formula; symmetry; case; experiment; functional; remark; result
zinc-blende GaP; F-43m; neutral P-on-Ga antisite, 32-atom cell; undoped GaP (F-43m): band gap = 2.24 eV (300 K); DFT (PBE); -; "calculated maximum gap around the Fermi energy 0.516 eV; calculated electronic gap between occupied and empty levels 0.358 eV"
vacancy-ordered double perovskite WRb2Cl6; Fm-3m; -; -; DFT (PBEsol); -; near-Fermi-level density of states (DOS, window half-width ≈ 0.4 eV) 0.803 states/eV per atom
Heusler Pd2LiGe; Fm-3m; Al-on-Ge substitution, 12.5% Al; -; DFT (PBEsol); -; near-Fermi-level density of states (DOS, window half-width ≈ 0.4 eV) 0.452 states/eV per atom
MgGeN2; P3m1; neutral N vacancy (next to 1 Ge), 36-atom cell; -; vdW-DF2; doubtful; "net spin magnetization integrated over the cell 0.008 μ_B; max. atomic spin moment m_s 0.001 μ_B"
SnSi7; P-43m; -; -; GFN1-xTB (tight binding); -; "arithmetic mean of the Voigt and Reuss shear moduli 39.57 GPa; VRH-averaged elastic modulus E 102.8 GPa; ΔH_mix from the Fd-3m end members Si and Sn 32.45 meV atom⁻¹; Poisson's ratio (Hill) 0.299; hardness (Vickers, empirical estimate) 5.975 GPa; isotropic aggregate V_P 6.956 km/s"
trigonal NbLiO3; -; -; formation enthalpy = -1365.2 kJ/mol (hexagonal, 298 K); DFT (PBE); doubtful: it includes the strain energy of another functional's geometry; formation energy -2.5 eV per atom
NbW2CN2; P3m1; neutral C-on-N antisite (next to 3 Nb and 3 W), 24-atom cell; -; DFT (PBE); -; "mean outward displacement of first-shell atoms from the defect site -0.006 Å; max. displacement of host atoms 0.011 Å"
Cr3Si-type Mo3Si; -; -; formation enthalpy = -116.4 kJ/mol (cubic); MACE-MPA-0 (machine-learned potential); -; formation energy -0.3 eV per atom
SnGeSi; P3m1; -; -; DFT (LDA); -; near-Fermi-level density of states (DOS, window half-width ≈ 0.4 eV) 0.054 states/eV per atom
CuAu-type PtNi; -; -; Pt0.5Ni0.5 (alloy, Fm-3m): formation enthalpy = -9.264 kJ/mol (298 K, solid solution, from solid Pt and Ni); DFT (PBE); -; formation energy -0.1 eV per atom
beta-SrSi2; -; neutral O in an interstitial position, 30-atom cell; -; r²SCAN+rVV10; -; near-Fermi-level density of states (DOS, window half-width ≈ 0.4 eV) 0.290 states/eV per atom
NbBiZn2N4; Pm; Sn-on-Bi substitution, under -0.75% of biaxial strain in the (010) plane (on the ordered crystal's own axes), 1 in 4; -; DFT (PBEsol); -; "unit-cell edge length a 5.290 Å; cell length b 3.164 Å; unit-cell edge length c 6.142 Å; mean dopant–neighbour distance over the 5 closest atoms 2.198 Å; ΔV/V (per-atom volumes) -1.000 %"
SnGe2SeTe2; Cm; neutral Ge-on-Sn antisite defect, 24-atom cell; -; DFT (r2SCAN); -; "mean outward displacement of first-shell atoms from the defect site -0.077 Å; max. displacement of host atoms 0.121 Å"
Nb2CN; P3m1; -; -; DFT (PBEsol); doubtful; Fermi-surface average of v_F 3.348 10⁵ m/s
TaSiC2; R3m; P substituting for Si, 1 in 7; -; DFT (PBE); -; ΔE_sub 1.0 eV
chalcopyrite CdGeAs2; -; B-on-Ge substitution, 1 in 8; -; DFT (PBE); doubtful: it includes the strain energy of another functional's geometry; ΔE_sub 1.3 eV
pyrite-type NiS2; Pa-3; Cl substituting for S, 1 in 16; -; DFT (r2SCAN); doubtful: it includes the strain energy of another functional's geometry; ΔE_sub 0.5 eV
AgW3; Fm-3m; -; -; DFT (PBEsol); -; formation energy 0.7 eV per atom
Ga3In2As5; Cm; (0 1 0) surface, 8.2 Å film; -; DFT (r2SCAN); -; "mean nearest-neighbour distance 2.477 Å; separation of the film's two opposite outermost atomic planes 6.919 Å; min. internuclear distance 2.418 Å"
AlGa3Sb4; R3m; Pb-on-Al substitution, 1 in 4; -; DFT (PBEsol); -; "unit-cell edge length a 4.376 Å; unit-cell edge length c 42.66 Å; mean dopant–neighbour distance over the 4 closest atoms 2.893 Å; ΔV/V (per-atom volumes) 2.542 %"
CrTiO4; Cmmm; (0 1 0) surface, 9.7 Å film; -; DFT (PBE); -; magnetization M 0.3 μB/atom
Tl6TeO6; R-3; (0001) surface, 7.5 Å film; -; DFT (r2SCAN); -; ionization potential (IP) 5.8 eV
cotunnite-type BaCl2; -; (0 1 0) surface, 7.0 Å film; -; DFT (PBEsol); -; E_vac − E_CBM 1.9 eV
AlGa3In2N6; Cm; -; -; AM05; -; cell volume per atom 13 A^3/atom
V2ErGdO8; I-4m2; -; -; DFT (r2SCAN); -; "near-Fermi-level density of states (DOS, window half-width ≈ 0.4 eV) 0.235 states/eV per atom; spin polarization near E_F -100 %; max. atomic spin moment m_s 6.881 μ_B"
Nb2LiNaO6; R3; neutral Na-on-Li antisite defect, 40-atom cell, from the pure elements; -; DFT (PBEsol); doubtful: it includes the strain energy of another functional's geometry; defect formation enthalpy ΔH_f 0.1 eV
ZrCo2Si2; I4/mmm; Mo-on-Zr substitution, 1 in 5; -; DFT (PBEsol); -; "unit-cell edge length a 3.669 Å; unit-cell edge length c 9.615 Å; mean dopant–neighbour distance over the 16 closest atoms 2.923 Å; ΔV/V (per-atom volumes) -1.611 %"
anti-CdCl2-type Cs2O; -; (11-20) surface, 10.3 Å film; -; SevenNet-l3i5 (machine-learned potential); -; surface energy 0.2 J/m^2
AlAs; -; (110) film, about 10 Å thick, with P for the outermost As; -; DFT (PBE); -; "mean nearest-neighbour distance 2.412 Å; vertical distance between the top and bottom atoms 8.223 Å; shortest interatomic distance between a substituted site and the remainder of the film 2.370 Å"
NbTaN; P3m1; (11-20) surface, 7.7 Å film; -; DFT (PBEsol); -; work function φ 3.7 eV
RuHf; Cmmm; Au-on-Ru substitution, under -2% of biaxial strain in the (110) plane, 1 in 16; -; DFT (PBEsol); -; "unit-cell edge length a 4.448 Å; cell length b 4.650 Å; unit-cell edge length c 3.145 Å; mean dopant–neighbour distance over the 14 closest atoms 2.975 Å; ΔV/V (per-atom volumes) 0.736 %"
SnGe; F-43m; -; -; DFT (LDA); -; bulk elastic modulus 56 GPa